We ran r²SCAN+rVV10 on HexSH adsorbed on bare TiN(100) (undissociated, 0.86 molecules/nm²) and found that its adsorption-induced deformation energy of the surface is 0.05 eV, its deformation energy of the adsorbate is 0.04 eV, its interaction energy between the distorted adsorbate and distorted surface is -1.35 eV and its non-local dispersion part of the adsorption energy is -0.63 eV.
When Mo_i in amorphous Zn<sub>2</sub>SiO<sub>4</sub> (q = +4, E<sub>F</sub> = E<sub>g</sub>/2 above the VBM, average of the lowest-energy sites of all cells) is calculated with DD-PBE0 on r²SCAN geometries (remark: not checked against measurements; a learned potential made the glass), the solution energy (atomic Mo reference) is -5.97 eV.